First-principles data

formula  case  theory  remark  thermochemical threshold Eth(0 K) [eV]
BrF4⁻ formation by electron attachment to gas-phase BrF5 with loss of a neutral fluorine atom  -  ωB97M-V//ωB97X-D3(BJ)  not checked against measurements  -2.90
the gas-phase dissociative ionization e⁻ + 2-C5F8 → CF3CCCF2CF2 + F⁺ + 2 e⁻  parent molecule: octafluoro-2-pentyne  r2SCAN-D4//ωB97X-D3(BJ)  -  22.69
gas-phase dissociative electron attachment e⁻ + SbH2Et → SbH2⁻ + C2H5  -  CCSD(T)//ωB97X-D3(BJ)  not checked against measurements  0.91
gas-phase dissociative ionization e⁻ + BCpCl2 → BCpCl⁺ + Cl + 2 e⁻  -  B2GP-PLYP-D3(BJ)//ωB97X-D3(BJ)  not checked against measurements  10.01
reaction PtF2(g) + e⁻ → PtF(g) + F⁻(g)  -  ωB97M-V//ωB97X-D3(BJ)  not checked against measurements  1.03
e + GeH3(C2H3) → GeH3 + C2H3⁻ (dissociative attachment, gas phase)  -  r2SCAN-D4//ωB97X-D3(BJ)  not checked against measurements  2.91
gas-phase ion-pair formation e⁻ + SiMe3(OCH2CF3) → SiMe2(OCH2CF3)⁺ (rearranged) + CH3⁻ + e⁻  -  r2SCAN-D4//ωB97X-D3(BJ)  not checked against measurements  9.80
gas-phase dissociative ionization e⁻ + MoO2Cl(OiPr) → MoOCl(OiPr)⁺ + O + 2 e⁻  -  r2SCAN-D4//ωB97X-D3(BJ)  not checked against measurements  14.37
gas-phase dissociative ionization e⁻ + Ru(CO)(CNMe) → Ru(CO)⁺ + CNMe + 2 e⁻  CNMe: methyl isocyanide  r2SCAN-D4//ωB97X-D3(BJ)  not checked against measurements; a ground state's spin is unsure  9.86
dissociative (e,2e) reaction of gas-phase HfF4(CO) leading to neutral HfF3(CO) and the F⁺ ion  -  ωB97M-V//ωB97X-D3(BJ)  not checked against measurements  24.06
gas-phase electron-impact dissociative ionization NbF5(CO) + e⁻ → CO⁺ + NbF5 + 2e⁻  -  PBE0-D3(BJ)//ωB97X-D3(BJ)  not checked against measurements  14.29
gas-phase dissociative electron attachment e⁻ + GeMe2(OH)2 → GeMe(OH)2⁻ + CH3  -  PBE0-D3(BJ)//ωB97X-D3(BJ)  not checked against measurements  1.59
loss of neutral O2CH on electron ionization of gas-phase Zn(O2CH) to leave Zn⁺ and 2 free electrons  -  B2GP-PLYP-D3(BJ)//ωB97X-D3(BJ)  not checked against measurements  11.59
gas-phase dissociative ionization e⁻ + ZrCl3(StBu) → ZrCl2(StBu)⁺ + Cl + 2 e⁻  -  r2SCAN-D4//ωB97X-D3(BJ)  not checked against measurements  11.56
the gas-phase dissociative electron attachment e⁻ + Ir(N2) → Ir⁻ + N2  -  PBE0-D3(BJ)//ωB97X-D3(BJ)  not checked against measurements  -0.37
gas-phase ion-pair formation e⁻ + nPr → C3H6⁺ + H⁻ + e⁻  parent molecule: propyl radical  r2SCAN-D4//ωB97X-D3(BJ)  not checked against measurements  10.21
reaction GaHCl2(g) + e⁻ → GaCl2⁺(g) + H(g) + 2e⁻  -  B2GP-PLYP-D3(BJ)//ωB97X-D3(BJ)  not checked against measurements  11.31
gas-phase dissociative electron attachment e⁻ + In(OiPr)3 → In(OiPr)2⁻ + OiPr  -  ωB97M-V//ωB97X-D3(BJ)  not checked against measurements  0.50
dipolar dissociation (DD) channel e⁻ + HOF → [OF]⁻ + H⁺ + e⁻ (gas phase)  -  B2GP-PLYP-D3(BJ)//ωB97X-D3(BJ)  not checked against measurements  15.46
gas-phase dissociative electron attachment e⁻ + HfCpCl2 → HfCl2 + Cp⁻  -  r2SCAN-D4//ωB97X-D3(BJ)  not checked against measurements  3.00
gas-phase dissociative ionization e⁻ + tBuNHNH2 → (CH3)3CNNH2⁺ + H + 2 e⁻  parent molecule: tert-butylhydrazine  r2SCAN-D4//ωB97X-D3(BJ)  -  9.76
gas-phase dissociative electron attachment e⁻ + nPrNH2 → CH3CH2CHNH2 + H⁻  parent molecule: propylamine  ωB97M-V//ωB97X-D3(BJ)  not checked against measurements  3.08
gas-phase ion-pair formation e⁻ + MoMe3 → MoMe2⁺ + CH3⁻ + e⁻  -  ωB97M-V//ωB97X-D3(BJ)  not checked against measurements  9.76
reaction IrO(OH)2(g) + e⁻ → Ir(OH)2(g) + O⁻(g)  -  PBE0-D3(BJ)//ωB97X-D3(BJ)  not checked against measurements; includes a large, rough spin-orbit shift; a ground state's spin is unsure  3.44
the gas-phase dissociative electron attachment e⁻ + ZrCl(NH2) → Zr(NH2) + Cl⁻  -  ωB97M-V//ωB97X-D3(BJ)  not checked against measurements; a ground state's spin is unsure  1.54
the gas-phase dissociative ionization e⁻ + MoO2I → MoOI + O⁺ + 2 e⁻  -  B2GP-PLYP-D3(BJ)//ωB97X-D3(BJ)  not checked against measurements  20.17
dissociative electron ionisation of an isolated GeCl(OH)2 molecule into GeCl(OH)⁺, neutral OH and 2 outgoing electrons  -  ωB97M-V//ωB97X-D3(BJ)  not checked against measurements  12.01
reaction SiOF(g) + e⁻ → SiO⁺(g) + F⁻(g) + e⁻  -  CCSD(T)//ωB97X-D3(BJ)  not checked against measurements  11.76
reaction GeHBr3(g) + e⁻ → GeHBr2⁺(g) + Br(g) + 2e⁻  -  ωB97M-V//ωB97X-D3(BJ)  not checked against measurements  11.13
gas-phase dissociative ionization e⁻ + InCl(OEt) → InCl + OEt⁺ (rearranged) + 2 e⁻  -  B2GP-PLYP-D3(BJ)//ωB97X-D3(BJ)  not checked against measurements  7.31
the gas-phase dissociative electron attachment e⁻ + Ta(NtBu)(NEtMe) → Ta(NtBu)⁻ + NEtMe  -  ωB97M-V//ωB97X-D3(BJ)  not checked against measurements  3.25
dissociative electron ionisation of an isolated Ir(CO)(N2) molecule into Ir(N2)⁺, neutral CO and 2 outgoing electrons  -  r2SCAN-D4//ωB97X-D3(BJ)  not checked against measurements  11.66